Simulation summary

S substituting for Si at the (112)[1-10] symmetric tilt grain boundary in C11b WSi2, substituting for Si on the boundary plane, one solute atom per 0.82 nm² by r²SCAN (remark: not checked against measurements; the solute relaxes over 1 Å off that site) => E_seg vs. substitutional solute in bulk WSi₂ (E_seg < 0: segregation favored) -2.20 eV
P substituting for Si at the coincidence interface of tetragonal WSi2(110) with Ti-terminated TiN(111), one solute atom per 0.71 nm², matched at 4:9 surface cells, rotated by 0.2°, TiN strained by 1.2% and 0.4% by r²SCAN (remark: not checked against measurements; an idealized interface, with no sites tried inside the TiN) => energy change on moving the solute from a substitutional site in bulk WSi₂ to the most stable segregation site -0.82 eV
P substituting for W at the coincidence interface of tetragonal WSi2(110) with Si-terminated 3C-SiC(111), 1 solute per 0.71 nm², 4:9 surface unit cell match, twist angle 0.2°, SiC strain -1.7% and -2.5% by RPBE (remark: not checked against measurements; an idealized interface, with no sites tried inside the SiC) => energy change on moving the solute from a substitutional site in bulk WSi₂ to the most stable segregation site -2.78 eV